Simulation summary

We ran r2SCAN on Ti6GaP2 [P-62m] and found that its energy of formation is -0.89 eV per atom.
We ran r2SCAN+rVV10 on Cs4Hg3Br10 [I4/mmm] and found that its energy of formation is -1.28 eV per atom.
We ran r2SCAN+rVV10 on C13H9N3O [Cc] and found that its energy of formation is 0.03 eV per atom.
When Ca2Zn5In [Cmcm] is calculated with r2SCAN, the energy of formation is -0.31 eV per atom.
When Cs4RbI5 [I4/mmm] is calculated with r2SCAN+rVV10, the energy of formation is -1.75 eV per atom.
We ran r2SCAN on CaMg6Ga6 [Immm] and found that its energy of formation is -0.18 eV per atom.
We ran r2SCAN on La12Co5Zn [Immm] and found that its energy of formation is -0.04 eV per atom.
When C16H6O8Zn2 [C2/c] is calculated with r2SCAN+rVV10, the energy of formation is -0.54 eV per atom.
We ran r2SCAN on Ba2Sn3Sb [Fmmm] and found that its energy of formation is -0.65 eV per atom.
We ran r2SCAN on CuAg9Au2 [P-1] and found that its energy of formation is 0.00 eV per atom.
When Li3CeU2Se6 [C2/m] is calculated with r2SCAN, the energy of formation is -1.69 eV per atom.
We ran r2SCAN+rVV10 on NTe2O7 [Pnma] and found that its energy of formation is -0.66 eV per atom.
When LuB12H12 [C2/c] is calculated with r2SCAN, the energy of formation is -0.27 eV per atom.
When C12H26Br2N2O2 [P-1] is calculated with r2SCAN+rVV10, the energy of formation is -0.30 eV per atom.
When Zr3Cu4 [I4/mmm] is calculated with r2SCAN, the energy of formation is -0.12 eV per atom.
We ran r2SCAN+rVV10 on WMo3Se4S4 [P3m1] and found that its energy of formation is -0.83 eV per atom.
When CuPtO4 [P21/c] is calculated with r2SCAN, the energy of formation is -0.50 eV per atom.
We ran r2SCAN on Sc2Rh5AuB2 [P4/mbm] and found that its energy of formation is -0.75 eV per atom.
When MgZn5 [Cmmm] is calculated with r2SCAN, the energy of formation is -0.01 eV per atom.
When FeIr4Zn2Sn [P4/mmm] is calculated with r2SCAN, the energy of formation is -0.21 eV per atom.
We ran r2SCAN on CaLaIn [P3m1] and found that its energy of formation is -0.49 eV per atom.
When C16H14F3NO3 [P-1] is calculated with r2SCAN+rVV10, the energy of formation is -0.31 eV per atom.
We ran r2SCAN on CaCu2Ga5 [Immm] and found that its energy of formation is -0.28 eV per atom.
We ran r2SCAN on CaY2Au3In3 [Amm2] and found that its energy of formation is -0.83 eV per atom.
We ran r2SCAN on AmAu4 [I4/mmm] and found that its energy of formation is -0.47 eV per atom.
We ran r2SCAN+U on MgV2O4 [C2/c] and found that its energy of formation is -2.64 eV per atom.
When Pt3InO6 [Cmmm] is calculated with r2SCAN, the energy of formation is -0.88 eV per atom.
We ran r2SCAN on NbW2 [I4/mmm] and found that its energy of formation is -0.06 eV per atom.
When In4Cl3F [Pmn21] is calculated with r2SCAN+rVV10, the energy of formation is -1.18 eV per atom.
We ran r2SCAN on Pt4Cu3Al2 [P-3m1] and found that its energy of formation is -0.62 eV per atom.
We ran r2SCAN on CsPrMo2O8 [Pccm] and found that its energy of formation is -2.61 eV per atom.
We ran r2SCAN on Nb8Fe [Fmmm] and found that its energy of formation is 0.05 eV per atom.